Crystal & Space group & Functional & E_form [eV atom⁻¹] \\
\hline
Ta2Si3C5 & Cm, no. 8 & PET-OMat-S (machine-learned potential) & 0.0 \\